Simulation summary

Sn_Si substitutional defect at the (112) symmetric [1-10]-tilt grain boundary in C11b WSi2, one solute atom per 0.82 nm² by RPBE (remark: not checked against measurements; the solute relaxes over 1 Å off that site) → impurity segregation energy at the most favourable site with respect to a substitutional lattice site in bulk WSi2 (negative = exothermic) -1.00 eV